When CuAl (C2/m, No. 12) (0.2 at.% Al-rich, unit cell with β = 125°) is calculated with r2SCAN + dilute-defect thermodynamics (remark: this method missed its lab check on diffusion in compounds; a lower path may exist), the effective activation energy for diffusion along c via the Al antisite-vacancy pair at 300 °C (formation + migration) is 1.55 eV and the effective activation energy for diffusion along c via the Cu antisite-vacancy pair at 300 °C (formation + migration) is 3.71 eV.